## BaAu2Zn (Pnma)
DFT (r2SCAN) results
formation energy per atom: -0.59 eV atom⁻¹

## Zr6ZnS2 (Pnnm)
DFT (r2SCAN) results
formation energy per atom: -0.92 eV atom⁻¹

## LaGd3S6 (P2_1/m)
DFT (r2SCAN) results
formation energy per atom: -2.41 eV atom⁻¹

## Mn16GeC4 (C2/m)
DFT (r2SCAN) results
formation energy per atom: -0.04 eV atom⁻¹

## CsBaAcBr6 (P-31c)
r2SCAN+rVV10 results
formation energy per atom: -2.26 eV atom⁻¹

## La2Au6Al (P-3m1)
DFT (r2SCAN) results
formation energy per atom: -0.74 eV atom⁻¹

## UCTe (P4/nmm)
DFT (r2SCAN) results
formation energy per atom: -0.52 eV atom⁻¹

## LaFe2Ga2C (P4/mmm)
DFT (r2SCAN) results
formation energy per atom: -0.23 eV atom⁻¹

## CaTiRuO6 (P-3)
DFT (r2SCAN) results
formation energy per atom: -2.27 eV atom⁻¹

## scandium sesquisulfide (R-3c)
DFT (r2SCAN) results
formation energy per atom: -2.16 eV atom⁻¹
lab value: Sc2S3 (Fddd): formation enthalpy = -1171.5 kJ/mol (298 K)

## ScZrSi (P-62m)
DFT (r2SCAN) results
formation energy per atom: -0.71 eV atom⁻¹

## RuRh7 (Fm-3m)
DFT (r2SCAN) results
formation energy per atom: 0.02 eV atom⁻¹

## C22H16Ag4N14O12 (P-1)
r2SCAN+rVV10 results
formation energy per atom: -0.43 eV atom⁻¹

## Ba3GaPu2O9 (P3)
r2SCAN+U results
formation energy per atom: -3.07 eV atom⁻¹

## Y8MgC4 (C2/m)
DFT (r2SCAN) results
formation energy per atom: -0.34 eV atom⁻¹

## Tl4TiS4 (P2_1/c)
r2SCAN+rVV10 results
formation energy per atom: -0.83 eV atom⁻¹